Computed values

When Sc5MnPd4 [P4/mmm] (spins alternating (001) planes) is calculated with MS0, the total magnetic moment per atom is 0.00 μB/atom.
We ran DFT-LDA on Ir5CoAl4 [P4/mmm] and found that its total magnetic moment per atom is 0.27 μB/atom.
We ran r2SCAN meta-GGA on MnAs2O6 [P-31m] (spins up-up-down) and found that its total magnetic moment per atom is 0.19 μB/atom.
We ran PBEsol+SOC on FeCoAl2 [P4/mmm] (remark: doubtful) and found that its total magnetic moment per atom is 0.15 μB/atom.
When Zr4Fe2IrRh [P4/mmm] is calculated with N12, the total magnetic moment per atom is 0.22 μB/atom.
When Sr2FeCrSe6 [Fm-3m] (at 4 GPa) is calculated with DFT (PBEsol), the total magnetic moment per atom is 0.57 μB/atom.
When Cs2CuF4 [I4/mmm] is calculated with HSE06 hybrid DFT, the total magnetic moment per atom is 0.14 μB/atom.
When VFeCoGa [F-43m] (-1.6% uniaxial strain along [001]) is calculated with MS1, the total magnetic moment per atom is 0.25 μB/atom.